Computed values

With RPBE//rev-vdW-DF2, we obtain for the reaction MoO2Cl2(g) + 3/2 HCHO(g) → Mo(s) + 3/2 CO2(g) + 2 HCl(g) + 1/2 H2O(g) (remark: this method missed its lab check, putting depositions too far uphill) an electronic energy change of the reaction, ΔE of 0.22 eV, a reaction free energy ΔG(T = 200 °C, pi = 1 bar for each gas) of -0.60 eV, a reaction free energy ΔG(T = 300 °C, pi = 1 bar for each gas) of -0.76 eV and a reaction free energy ΔG(T = 400 °C, pi = 1 bar for each gas) of -0.92 eV.

Calculations on gaseous CHF3⁻ (doublet, in loosely held pieces, anion of: trifluoromethane) with ωB97X-D3(BJ) (remark: the ion is at best metastable) yield a Hirshfeld charge on C of -0.08 e, a Hirshfeld charge on H of 0.02 e, a lowest net atomic charge on F from Hirshfeld population analysis of -0.61 e, a highest net charge on an individual fluorine atom from Hirshfeld population analysis of -0.16 e, an integrated spin density on the C atom (Hirshfeld partitioning) of 0.71 and an integrated spin density on the H atom (Hirshfeld partitioning) of 0.05.